PBEsol+D3(BJ) predicts that N<sub>C</sub> (next to 4 Si) in SnSi<sub>5</sub>C<sub>6</sub> (No. 21) (substitution level 1/12) (remark: doubtful: it includes the strain energy of another functional's geometry) has a substitution energy of -1.11 eV.
LDA gives Sb<sub>Te</sub> (site 4 of 6) in HgCd<sub>6</sub>SeTe<sub>6</sub> (No. 160) (substitution level 1/18) (remark: doubtful: it includes the strain energy of another functional's geometry) a substitution energy of 1.14 eV.
optPBE-vdW predicts that S<sub>Br</sub> (site 1 of 2) in PdTl<sub>2</sub>FBr<sub>3</sub> (No. 38) (substitution level 1/12) (remark: doubtful: it includes the strain energy of another functional's geometry) has a substitution energy of 1.60 eV.
r2SCAN predicts that Co<sub>Pt</sub> (site 2 of 2) in orthorhombic Pt<sub>3</sub>Si (substitution level 1/24) has a substitution energy of 0.59 eV.
vdW-DF3-opt1 predicts that Cu<sub>Hg</sub> (site 4 of 4) in Zn<sub>3</sub>Hg<sub>4</sub>Te<sub>7</sub> (No. 8) (substitution level 1/12) has a substitution energy of 0.14 eV.
HSE06 predicts that Al<sub>Nb</sub> in Nb<sub>3</sub>S<sub>4</sub> (No. 176) (substitution level 1/12) has a substitution energy of 1.16 eV.
r2SCAN+rVV10 predicts that Mg<sub>Hf</sub> in cotunnite HfO<sub>2</sub> (No. 62) (substitution level 1/8) (remark: doubtful: it includes the strain energy of another functional's geometry) has a substitution energy of 7.69 eV.
r2SCAN+SOC predicts that W<sub>Nb</sub> (next to 8 Mo and 6 Nb) in Mo<sub>5</sub>Nb<sub>4</sub> (No. 164) (substitution level 1/16) (remark: doubtful: it includes the strain energy of another functional's geometry) has a substitution energy of 0.21 eV.